Computed values

The (001) surface of TeSe (space group P4/mmm) (9.4 Å film) was studied in PET-OMat-S (machine-learned potential), where its γ<sub>surf</sub> equals 0.0 J/m^2. the rhombohedral ordered Cd<sub>0.75</sub>Zn<sub>0.25</sub>S<sub>0.5</sub>Se<sub>0.5</sub>(11-20) surface (space group R3m) (8.2 Å film) was studied in DFT (PBEsol), where its γ<sub>surf</sub> equals 0.3 J/m^2.